DFT results

Compound & Symmetry & System & Method & Remark & Result \\
\hline
hydroxylated ZrO₂(1̄11) in the monoclinic phase, with 4.5 bridging OH/nm² & - & reaction O-H* + MoO2Cl2 → O-MoO2Cl* + HCl, 1.33 nm² cell, gas at 10 Pa & transition-state theory on ωB97M-V//r²SCAN+rVV10 & r2SCAN+rVV10 missed its lab check on sticking probabilities; a higher saddle may lie on the way; the saddle covers only part of the step & log10 of the reverse rate constant in s⁻¹ (250 °C) 7.5; log10 of the reaction probability per collision (250 °C) 0.0 \\
Cu & Fm3̄m, no. 225 & W_Cu–F_Cu defect pair, 108-site supercell & r2SCAN & not checked against measurements; only an order of magnitude, with no vibrational entropy & log10 of the equilibrium pairing constant (the pairs' concentration over the product of the lone atoms', all per host atom, in dilute solution at 100 °C) 2.0; log10 of the equilibrium pairing constant (the pairs' concentration over the product of the lone atoms', all per host atom, in dilute solution at 400 °C) 1.1 \\
reaction Ta(N(CH3)2)(NH2)* + H* → Ta(NH2)* + HN(CH3)2* on N-terminated ε-TaN(10-11) & - & - & rev-vdW-DF2 & - & Ta-N distance in the transition state (breaking bond) 2.55 Å; N-H distance in the transition state (forming bond) 1.31 Å; magnitude of the transition state's imaginary frequency (rigid slab) 1060 cm-1; net Bader charge on the adsorbate in the transition state -0.13 e; zero-point correction to the forward barrier -0.02 eV \\
amorphous SiO2 with 4.1 Si-CH3 per nm² & - & C atom (in C11H20O2; bonded to 2 C and O) of reacted 2,2,6,6-tetramethyl-3,5-heptanedione (enol) (turned into C12H23O2 (with CH3 from the slab, on Si)), coverage 0.34 per nm² & HSE06 ΔSCF on r²SCAN+rVV10 geometries & not checked against measurements; one small patch, and a learned potential made the glass; other products may be lower & core-level C 1s binding-energy shift (relative to C bonded to O and 2 C in gaseous Hthd, 1.32, 1.37 and 1.51 Å from its heavy neighbours) -1.72 eV \\
hydroxylated wurtzite ZnO(0001), OH_br density = 5.6 nm⁻² (br = bridging) & - & reaction O-H* + ZrCp(NMe2)3 → O-Zr(C5H5)(NMe2)2* + HNMe2 (first ligand exchange), 1.08 nm² cell & RPBE//r²SCAN+rVV10 & r2SCAN+rVV10 missed its lab check on barriers; other bonds change too; the polar slab has an unscreened field & activation barrier (from the adsorbed state) 0.39 eV; transition-state energy (relative to the separated reactants) 0.84 eV; reverse barrier (from the adsorbed products) 0.34 eV; overall barrier (largest rise from any state to a later one, desorption included) 0.84 eV \\
the gas-phase dissociation tBuCHO⁺ → (CH3)3CCO + H⁺ & - & parent molecule: 2,2-dimethylpropanal & ωB97M-V//ωB97X-D3(BJ) & not checked against measurements & dissociation energy at 0 K 7.86 eV \\
gas-phase reaction MoO2Br2 + C6H5OH → MoO(OC6H5)(OH)Br2 & - & second reactant: a molecular model of a phenolic hydroxyl; surface modeled: an oxidised carbon mask, or a resist & ωB97X-D3(BJ) & - & Hirshfeld charge on the Mo in the first reactant 0.83 e; H-O distance (reacting bond in the second reactant) 0.96 Å; H-O Mayer bond order (reacting bond in the second reactant) 0.96 \\
clean TiN(100) & - & MoO2Cl2 adsorbed on a full inhibitor layer of thiophene (bound by thiophene → C4H3S* + ½ H2; 3.9 per nm²), 1.78 nm² cell & r²SCAN+rVV10 & - & shortest distance from the molecule's Mo to an inhibitor's S 2.64 Å; shortest distance from the molecule's O to the surface's Ti 1.81 Å; height of the precursor's Mo above the undisturbed layer's top heavy atom -0.8 Å; net Bader charge of the adsorbed molecule -0.71 e \\
homogeneous gas reaction NbF₅ + SiF₂ → Nb(SiF₃)F₄ (bond insertion) & - & - & ωB97X-D3(BJ) & - & Nb-F distance (reacting bond in the first reactant) 1.87 Å; Nb-F Mayer bond order (reacting bond in the first reactant) 0.93; Hirshfeld charge on the Nb in the first reactant 1.16 e \\
reaction Ti(CH3)2Cp2(g) + 2 SiH3N(CH3)2(g) → TiSi2(s) + 2 CH3NCH2(g) + 6 C2H4(g) & - & - & rev-vdW-DF2 & this method missed its lab check, putting depositions too far uphill & electronic reaction energy 3.56 eV; reaction free energy with each gas at 1 bar (200 °C) -0.19 eV; reaction free energy with each gas at 1 bar (300 °C) -0.97 eV; reaction free energy with each gas at 1 bar (400 °C) -1.73 eV \\
gaseous Ti(GeH3)Cl3 & - & name: trichloro(germyl)titanium & B2GP-PLYP-D3(BJ)//ωB97X-D3(BJ) & not checked against measurements & vertical ionization energy 9.57 eV; adiabatic ionization energy (the cation is rearranged) 8.26 eV; vertical electron affinity 1.98 eV; adiabatic electron affinity 2.55 eV; anion vertical detachment energy 2.93 eV \\
the gas-phase reaction SbH2(NEtMe) → SbH + HNEtMe & - & - & CCSD(T)//PBE0-D3(BJ) & not checked against measurements; the products need a change of spin & activation enthalpy at 298 K (one step) 159.3 kJ/mol \\
the reaction IrCl(CO)* → IrCl* + CO* on Ir(111) & - & - & optB88-vdW//rev-vdW-DF2 & this method puts whole depositions too far uphill & reaction energy (each species adsorbed separately) -0.31 eV \\
cyclo[CH2CH2CH2CHCH] adsorbed on Mo(321) & - & - & rev-vdW-DF2 & this method missed its lab check on binding energies & harmonic free energy of adsorption at 10 Pa (200 °C) -0.60 eV; harmonic free energy of adsorption at 10 Pa (300 °C) -0.33 eV; harmonic free energy of adsorption at 10 Pa (400 °C) -0.07 eV \\
an isolated pair of neutral Si and Cs atoms & - & lowest electronic state found, positive if the Cs end is positive & scalar-relativistic r²SCAN & - & dipole moment (0.6 Å apart) 1.88 D; dipole moment (0.7 Å apart) 4.09 D; dipole moment (0.8 Å apart) 5.06 D; dipole moment (0.9 Å apart) 4.83 D; dipole moment (1 Å apart) 4.62 D; dipole moment (1.1 Å apart) 4.07 D \\
wurtzite-structure GaN containing 8.33 at.% calcium and 4.17 at.% tantalum relative to total cations & - & stress-free, one quasi-random Ga42Ca4Ta2N48 cell & r²SCAN+rVV10 & this method missed its lab check & optical permittivity perpendicular to c 5.59; optical permittivity along c 5.75 \\
the gas-phase dissociative ionization e⁻ + NiCp2 → NiCp⁺ + Cp + 2 e⁻ & - & - & r²SCAN-D4//ωB97X-D3(BJ) & not checked against measurements & thermochemical threshold energy at 0 K 10.41 eV \\
Zn + W system (two neutral atoms in free space) & - & lowest electronic state found, relative to the separate atoms & scalar-relativistic CCSD(T) & not checked against measurements; lacks spin-orbit coupling, which matters here & interaction energy (1.8 Å apart) 5.269 eV; interaction energy (2 Å apart) 1.807 eV; interaction energy (2.2 Å apart) 0.245 eV; interaction energy (2.4 Å apart) -0.371 eV \\
a-HfO₂ with a surface OH coverage of 6.7 per nm² & - & tetrakis(dimethylamido)hafnium adsorbed on a full inhibitor layer of aniline (bound by aniline + OH* → C6H6N* + H2O; 4.2 per nm²), 1.19 nm² cell & transition-state theory on HSE06-D3(BJ)//r²SCAN+rVV10 & not checked against measurements; one patch of a glass that a learned potential made; with estimated vibrations & log10 of the rate constant of molecular desorption in s⁻¹ (150 °C) 10.9; log10 of the rate constant of molecular desorption in s⁻¹ (250 °C) 12.5 \\
SiFI₂* ⟶ SiFI* + I* at the Si-terminated (011) facet of RhSi (MnP structure type, lattice constants b < a < c) & - & - & harmonic transition-state theory on RPBE//rev-vdW-DF2 & no saddle was found on the path & log10 of the backward rate constant in s⁻¹ (300 °C, per site at unit coverages) 10.2 \\
CrB-type TaB & - & - & r²SCAN with spin–orbit coupling & not checked against measurements & ballistic conductance per area (across the (111) plane) 0.432 ×10¹⁵ S/m²; ballistic conductance per area (mean over all planes) 0.446 ×10¹⁵ S/m² \\
MgF₂(110) facet & - & reaction Mg* + 2 F* + 2 Hhfac(g) → Mg vacancy + Mg(hfac)2(g) + 2 HF(g) at a top Mg atom (originally bonded to 5 F), 1.58 nm² cell & HSE06-D3(BJ)//r²SCAN+rVV10 & r2SCAN+rVV10 missed its lab check on which materials etch & overall reaction energy per atom removed 4.04 eV \\
reaction SiI* + H* → HI* + Si* on Si-terminated TiSi(210) (axes b < c < a) & - & - & r²SCAN+rVV10//rev-vdW-DF2 & not checked against measurements & reaction energy (each species adsorbed separately) 0.92 eV \\
electron ionization of gaseous PN with loss of a neutral nitrogen atom to leave P⁺ + 2e⁻ & - & parent molecule: phosphorus mononitride & r²SCAN-D4//ωB97X-D3(BJ) & not checked against measurements & thermochemical threshold energy at 0 K 16.51 eV \\
O-site N in amorphous Ga-Zn mixed oxide ([Ga]:[Zn] = 5:1) & - & at an O site originally bonded to Ga at 1.90 Å, Ga at 1.92 Å, Zn at 2.01 Å, Zn at 2.12 Å & DD-PBE0 & a learned potential made the glass; not checked against measurements, and a related check on crystals missed; a single hole may be bound too weakly; one site in one model & effective correlation energy U -0.41 eV \\
H₃PO₄-mediated Si–O bond scission in the SiO₂ model cluster Si(OSiH₃)₂(OH)-OH in water & - & 3 further explicit waters, etchant at 1 mol/L, associative path & ωB97M-V/SMD//B3LYP-D4 & this method missed its lab check & Gibbs energy barrier at 25 °C (largest rise from the reactants or any minimum reached first) 61.2 kJ/mol; log10 of the Eyring rate per bond in s⁻¹ (25 °C, 1 mol/L of etchant) 2.1; log10 of the second-order Eyring rate constant per bond in L mol⁻¹ s⁻¹ (25 °C, dilute limit) 2.1 \\
gas-phase oxidative addition Ru(Me-amd)2(CO) + NH3 → RuH(Me-amd)2(NH2)(CO) & - & Me-amd: N,N'-dimethylacetamidinate & transition-state theory with Eckart tunneling on PBE0-D3(BJ)//ωB97X-D3(BJ) & the same calculation in ωB97M-V missed its lab check on rates; may be far slower at low pressure & log10 of the rate constant in cm³ molecule⁻¹ s⁻¹ (100 °C, high-pressure limit) -27.5; log10 of the rate constant in cm³ molecule⁻¹ s⁻¹ (200 °C, high-pressure limit) -24.7; log10 of the rate constant in cm³ molecule⁻¹ s⁻¹ (300 °C, high-pressure limit) -22.7; log10 of the rate constant in cm³ molecule⁻¹ s⁻¹ (400 °C, high-pressure limit) -21.3 \\
H-terminated Si(111) surface, one H atop each top Si atom, after I substitution of 2.6 H nm⁻² & - & reaction H(surface) + HI(g) → I(surface) + H2(g), 1.15 nm² cell & r²SCAN+rVV10 & this method missed its lab check on metals & mean reaction energy (from zero up to this coverage) -1.00 eV; mean reaction energy (from 0.9 per nm² up to this coverage) -1.00 eV \\
gaseous Rh(thd) & - & name: (2,2,6,6-tetramethyl-3,5-heptanedionato)rhodium & ωB97M-V//ωB97X-D3(BJ) & a ground state's spin is unsure; spin-contaminated & Rh 5s share of the extra electron's orbital in the relaxed anion 52 %; Rh 4d share of the extra electron's orbital in the relaxed anion 43 %; root-mean-square radius of the extra electron's orbital in the relaxed anion 2.1 Å \\
gas-phase ion-pair formation e⁻ + HfCpMe → HfCp⁺ + CH3⁻ + e⁻ & - & - & PBE0-D3(BJ)//ωB97X-D3(BJ) & not checked against measurements; a ground state's spin is unsure & thermochemical threshold energy at 0 K 9.05 eV \\
water-induced Si–Si bond scission in the SiH₂(SiH₃)-SiH₃ cluster model of silicon in aqueous solution & - & 3 further explicit waters, in pure water, an alternative to the lowest path found, direct path with no adduct & ωB97M-V/C-PCM//B3LYP-D4 & this method missed its lab check & Gibbs energy barrier at 25 °C (largest rise from the reactants or any minimum reached first) 150.4 kJ/mol \\
perovskite (SrTiO₃)_4 containing 1 substitutional Hf at Ti positions & - & (001) film at +1% biaxial strain, space group P1 & r²SCAN+rVV10 & not checked against measurements; for one orientation of the dopants & share of O in the valence band edge 0.97; share of Ti in the conduction band edge 0.88; share of O in the conduction band edge 0.10 \\